Calculated properties

According to harmonic transition-state theory on r2SCAN+rVV10//rev-vdW-DF2, the elementary step CH2NH2* + * → CH2* + NH2* on W(110) (remark: the same calculation in rev-vdW-DF2 missed its lab check on barriers) has a log10 k_fwd (s⁻¹) at 200 °C of 6.0, a log10 k_fwd (s⁻¹) at 300 °C of 7.3, a log10 k_fwd (s⁻¹) at 400 °C of 8.3 and a log10 kb (s⁻¹ per site, unit coverages) at 300 °C of -4.2.

According to harmonic transition-state theory on RPBE//rev-vdW-DF2, the reaction SiHOC(CH3)(CHC(CH3)(O))* → acac* + SiH* on Co(0001) (acac: acetylacetonate) has a log10 k_fwd (s⁻¹) at 200 °C of 4.6, a log10 k_fwd (s⁻¹) at 300 °C of 6.0, a log10 k_fwd (s⁻¹) at 400 °C of 7.0 and a log10 kb (s⁻¹ per site, unit coverages) at 300 °C of 7.6.

According to harmonic transition-state theory on rev-vdW-DF2, the reaction W(N(CH3)2)* → W* + N(CH3)2* on Si-terminated tetragonal WSi2(112) (remark: this method missed its lab check on barriers; the saddle has no imaginary mode on a rigid slab; the barrier may be too low, as DFT didn't follow the whole path) has a log10 k_fwd (s⁻¹) at 200 °C of -2.0, a log10 k_fwd (s⁻¹) at 300 °C of 0.3, a log10 k_fwd (s⁻¹) at 400 °C of 1.9 and a log10 kb (s⁻¹ per site, unit coverages) at 300 °C of 6.2.

At the harmonic transition-state theory on rev-vdW-DF2 level, the reaction NH2N* → NH2* + N* on Ru(10-11) (remark: this method missed its lab check on barriers) shows a log10 k_fwd (s⁻¹) at 200 °C of 7.0, a log10 k_fwd (s⁻¹) at 300 °C of 7.9, a log10 k_fwd (s⁻¹) at 400 °C of 8.6 and a log10 kb (s⁻¹ per site, unit coverages) at 300 °C of -7.2.

According to harmonic transition-state theory on rev-vdW-DF2, the reaction SiH2* → SiH* + H* on Ni/Si-terminated NiSi(010) (axes b < a < c) (remark: this method missed its lab check on barriers; the saddle has no imaginary mode on a rigid slab) has a log10 k_fwd (s⁻¹) at 200 °C of 11.5, a log10 k_fwd (s⁻¹) at 300 °C of 11.7, a log10 k_fwd (s⁻¹) at 400 °C of 11.9 and a log10 kb (s⁻¹ per site, unit coverages) at 300 °C of 10.1.

According to harmonic transition-state theory on rev-vdW-DF2, the reaction C2H6* → 2 CH3* on Mo/N-terminated β-Mo2N(001) (remark: this method missed its lab check on barriers) has a log10 k_fwd (s⁻¹) at 200 °C of -11.2, a log10 k_fwd (s⁻¹) at 300 °C of -7.2, a log10 k_fwd (s⁻¹) at 400 °C of -4.3, a log10 kb (s⁻¹ per site, unit coverages) at 300 °C of -7.5 and a log₁₀ of the surface reaction probability per collision from the gas phase at 300 °C of -19.2.

At the harmonic transition-state theory on optB88-vdW//rev-vdW-DF2 level, the reaction of adsorbed MoO(OH) with adsorbed H to form adsorbed MoO and adsorbed H2O on the Si-terminated (110) facet of Mo5Si3 (remark: the same calculation in rev-vdW-DF2 missed its lab check on barriers; the saddle is only one stage's, and another may be higher; a lower path, on which other bonds change too, may exist; DFT didn't follow the whole path) shows a log10 k_fwd (s⁻¹ per site, unit coverages) at 200 °C of -7.3, a log10 k_fwd (s⁻¹ per site, unit coverages) at 300 °C of -3.8, a log10 k_fwd (s⁻¹ per site, unit coverages) at 400 °C of -1.4 and a log10 kb (s⁻¹ per site, unit coverages) at 300 °C of 7.9.

At the harmonic transition-state theory on rev-vdW-DF2 level, the elementary step CH3N* → CH3* + N* at the Al/Co-terminated (110) surface of CoAl (remark: this method missed its lab check on barriers) shows a log10 k_fwd (s⁻¹) at 200 °C of -3.8, a log10 k_fwd (s⁻¹) at 300 °C of -0.8, a log10 k_fwd (s⁻¹) at 400 °C of 1.4 and a log10 kb (s⁻¹ per site, unit coverages) at 300 °C of -2.0.

According to harmonic transition-state theory on r2SCAN+rVV10//rev-vdW-DF2, Cl atom transfer from adsorbed Nb(CH3)Cl to the Si-terminated NbSi2(10-12) surface, leaving Nb(CH3)* (remark: the same calculation in rev-vdW-DF2 missed its lab check on barriers) has a log10 k_fwd (s⁻¹) at 200 °C of 4.6, a log10 k_fwd (s⁻¹) at 300 °C of 6.2, a log10 k_fwd (s⁻¹) at 400 °C of 7.4 and a log10 kb (s⁻¹ per site, unit coverages) at 300 °C of 7.4.

According to harmonic transition-state theory on optB88-vdW//rev-vdW-DF2, the reaction ZrCp2* → Zr(cyclo[CCHCHCHCH])(Cp)* + H* on Si-terminated ZrSi2(021) (axes c < a < b) (remark: the same calculation in rev-vdW-DF2 missed its lab check on barriers) has a log10 k_fwd (s⁻¹) at 200 °C of 9.3, a log10 k_fwd (s⁻¹) at 300 °C of 10.0, a log10 k_fwd (s⁻¹) at 400 °C of 10.4 and a log10 kb (s⁻¹ per site, unit coverages) at 300 °C of -0.8.

According to harmonic transition-state theory on RPBE//rev-vdW-DF2, the reaction OSiO* → SiO* + O* on Si-terminated tetragonal MoSi2(112) (remark: the surface itself rearranges) has a log10 k_fwd (s⁻¹) at 200 °C of -0.5, a log10 k_fwd (s⁻¹) at 300 °C of 1.9, a log10 k_fwd (s⁻¹) at 400 °C of 3.6 and a log10 kb (s⁻¹ per site, unit coverages) at 300 °C of 8.5.

According to harmonic transition-state theory on rev-vdW-DF2, the reaction AlHBr2* → AlHBr* + Br* on Al-terminated Al3Ta(110) (remark: this method missed its lab check on barriers) has a log10 k_fwd (s⁻¹) at 200 °C of 5.7, a log10 k_fwd (s⁻¹) at 300 °C of 6.9, a log10 k_fwd (s⁻¹) at 400 °C of 7.7, a log10 kb (s⁻¹ per site, unit coverages) at 300 °C of 11.2 and a log₁₀ of the surface reaction probability per collision from the gas phase at 300 °C of 0.0.

At the harmonic transition-state theory on RPBE//rev-vdW-DF2 level, the surface reaction CCCHO(ads) + O(ads) → CCCO(ads) + OH(ads) on Rh(211) shows a log10 k_fwd (s⁻¹ per site, unit coverages) at 200 °C of 0.4, a log10 k_fwd (s⁻¹ per site, unit coverages) at 300 °C of 2.6, a log10 k_fwd (s⁻¹ per site, unit coverages) at 400 °C of 4.1 and a log10 kb (s⁻¹ per site, unit coverages) at 300 °C of -5.0.

According to harmonic transition-state theory on r2SCAN+rVV10//rev-vdW-DF2, the elementary step C2H4* → CH2CH* + H* at the Co/Si-terminated (100) surface of CoSi (remark: the same calculation in rev-vdW-DF2 missed its lab check on barriers; the slab's lower magnetic state isn't used) has a log10 k_fwd (s⁻¹) at 200 °C of 1.7, a log10 k_fwd (s⁻¹) at 300 °C of 3.5, a log10 k_fwd (s⁻¹) at 400 °C of 4.8, a log10 kb (s⁻¹ per site, unit coverages) at 300 °C of 4.3 and a log₁₀ of the surface reaction probability per collision from the gas phase at 300 °C of -0.5.

According to harmonic transition-state theory on RPBE//rev-vdW-DF2, the CHCHCH* → C2H2* + CH* reaction on silicon-terminated IrSi(011) (axes b < a < c) has a log10 k_fwd (s⁻¹) at 200 °C of -8.0, a log10 k_fwd (s⁻¹) at 300 °C of -4.4, a log10 k_fwd (s⁻¹) at 400 °C of -1.8 and a log10 kb (s⁻¹ per site, unit coverages) at 300 °C of 7.5.

According to harmonic transition-state theory on RPBE//rev-vdW-DF2, the reaction AlH(Me-amd)* → Al(Me-amd)* + H* on Al/Sc-terminated Al3Sc(111) (Me-amd: N,N'-dimethylacetamidinate) has a log10 k_fwd (s⁻¹) at 200 °C of 8.7, a log10 k_fwd (s⁻¹) at 300 °C of 9.6, a log10 k_fwd (s⁻¹) at 400 °C of 10.1 and a log10 kb (s⁻¹ per site, unit coverages) at 300 °C of 12.9.